cubic ordered Ga0.75Al0.25Sb (P-43m), at 2 GPa
functional: DFT (PBEsol)
remark: without LO-TO splitting
highest zone-center phonon: 328 cm⁻¹